Simulation summary

compound	space group	functional	remark	density of electronic states g(E) within roughly 0.2 eV on either side of the Fermi level [states/eV per atom]	degree of spin polarisation around EF [%]	Voigt–Reuss–Hill shear modulus [GPa]	Hill Young's modulus EH [GPa]	elastic constant C11 [GPa]	elastic constant C12 [GPa]
La2FePdO6	R-3	GGA-PBEsol	not the ground state	0.344	-28.94	19.20	55.17	225.0	151.6